When HCHO adsorbed on Rh(111) precovered with 9.9 CO per nm² (1.01 nm² cell) is calculated with RPBE//rev-vdW-DF2 (remark: the same calculation in rev-vdW-DF2 missed its lab check on clean surfaces), the adsorption energy (negative if bound) is 0.26 eV and the change in adsorption energy from the clean surface (positive if weaker) is 0.60 eV.